Simulation summary

With HSE06, we obtain for a (11-20)-oriented Sc4InBiN2 surface (P-6m2, hexagonal) (8.2 Å slab) (remark: doubtful: it includes the strain energy of another functional's geometry) an E_surf of 1.22 J m⁻².
Calculations on a thin (101)-oriented layer of Sr2Ag (thickness: approx. 10 Å) with HSE06 yield an E_vac − EF of 2.58 eV.